Calculated properties

* bare bixbyite Y2O3(111), surface Y atom (bonded to 5 O, and to O of the adsorbate; 1.0 Å below the adsorbate-free surface's top heavy atom) beside reacted MoO2Cl2 (split into ClMoO2 (on O and Y) and Cl (on Y)), coverage 0.52 per nm²: r²SCAN on r²SCAN+rVV10 geometries (remark: other products may be lower) Bader effective charge of yttrium in the ground state 2.20 e, Bader charge of Y with the core hole (hole charge included) 2.51 e